Calculated properties

When CuCo2Se3 (P-3m1) is calculated with r2SCAN+rVV10, the density is 6.64 g/cm³, the energy above competing phases is 90 meV/atom, the cohesive energy is 3.94 eV/atom and the states at Fermi level is 0.45 per eV per atom.
When Pt₃GeSe₅ (#62) is calculated with r2SCAN+rVV10, the calculated band gap is 0.12 eV.
We ran r2SCAN on ErFe3B2 (P6/mmm) and found that its density is 8.56 g/cm³, its energy above competing phases is 91 meV/atom and its states at Fermi level is 0.43 per eV per atom.
When tetragonal Sr₂FeOsO₆ is calculated with r2SCAN+U, the energy of formation is -2.30 eV/atom.
We ran r2SCAN on trigonal dititanium carbide (#166) (treated as non-magnetic) and found that its density is 4.52 g/cm³, its cohesive energy is 6.39 eV/atom and its states at Fermi level is 0.671 per eV per atom.
When Mo₂Mn₄Zn₃Al₂B₂ (#65) is calculated with r2SCAN, the energy of formation is -0.27 eV/atom.
We ran PBE0 on strontium hexafluorosilicate (#166) and found that its calculated band gap is 10.71 eV.
When Na₂LiMnAs₂ (#72) is calculated with r2SCAN, the shear modulus is 20 GPa and the Young's modulus is 51 GPa.
When Ni₃Pd₂Cu₃ (#166) is calculated with r2SCAN, the shear modulus is 70 GPa and the Young's modulus is 187 GPa.
We ran diffusion Monte Carlo on cohesion (with LDA's fixed nodes) on Mg₃ZrB₆O₁₄ (#8) and found that its cohesive energy by diffusion Monte Carlo is 6.48 eV per atom.
We ran r2SCAN on Ga7Ge2 (C2/m) and found that its energy of formation is 0.04 eV/atom.
We ran PBEsol+DMFT at 600 K with a fixed double counting on Co₂Rh₄Be₃Al₂ (#139) (double counting: fixed, bands: pbesol, kelvin: 600) and found that its magnetic ions' share of the states at the poorer edge of the gap by DMFT, taken as 0 if there is no gap or a wide band sets it is 0.00 %.
When SnNbF₆ (#2) is calculated with HSE06+D3 (remark: the magnetic order is undecided), the net moment is 0.12 μB/atom.
We ran r2SCAN+U on MnFe₄W₃O₁₆ (#5) and found that its net moment is 0.00 μB/atom.
When GeTcO4 (C2/m) is calculated with r2SCAN, the volume is 10.1 Å³/atom.
When Cs₈CrO₅(N₃)₃F (#1) is calculated with HSE06, the calculated band gap is 1.67 eV.
We ran r2SCAN on Au₆AlSi (#4) and found that its density is 14.28 g/cm³, its energy above competing phases is 55 meV/atom, its cohesive energy is 3.68 eV/atom and its states at Fermi level is 0.23 per eV per atom.
We ran r2SCAN on Ti₃Mn₄GaH (#123) and found that its shear modulus is 63 GPa and its Young's modulus is 150 GPa.
We ran r2SCAN on Na₇VO₆ (#134) and found that its bulk modulus is 43 GPa.
We ran HSE06 on LiLu(NO₃)₄ (#82) and found that its calculated band gap is 5.74 eV.
We ran r2SCAN on SrScRhS₄ (#2) and found that its energy of formation is -1.70 eV/atom.
When a (112)-oriented Pt₂MnAl surface (#139) is calculated with r2SCAN, the work function is 4.80 eV.
We ran HSE06 on CsMg(BF₄)₃ (#167) and found that its calculated band gap is 10.30 eV.
When Fe₂PdSn (#63) is calculated with r2SCAN, the volume is 15.1 Å³/atom.
We ran r2SCAN on a (100)-oriented lithium borocarbide surface (#109) and found that its surface energy is 1.10 J/m2.
When Sr₃MnAsF₅ (#166) is calculated with r2SCAN+U, the net moment is 0.00 μB/atom.
When the (11-21) surface of LiBaAs (P-6m2) is calculated with r2SCAN (remark: perhaps lowered by a distortion), the surface energy is 0.64 J/m2.
We ran r2SCAN+U on Ni₂InAlO₅ (#63) and found that its volume is 9.7 Å³/atom.
When V₅SiO₈ (#216) is calculated with r2SCAN+U, the largest altermagnetic splitting is 0.30 eV, the mean altermagnetic splitting is 0.031 eV and the lead of the best altermagnetic order over the best other is 0.8 meV per magnetic atom.
When Mn₃Ni (#123) is calculated with r2SCAN, the calculated band gap is 0.00 eV.
When K₄CaTi₄Te₉ (#156) is calculated with r2SCAN, the density is 4.58 g/cm³, the energy above competing phases is 58 meV/atom, the cohesive energy is 3.58 eV/atom and the states at Fermi level is 0.31 per eV per atom.
When Ra₅Pb₂Te₄ (#166) is calculated with optB86b-vdW, the volume is 44.5 Å³/atom.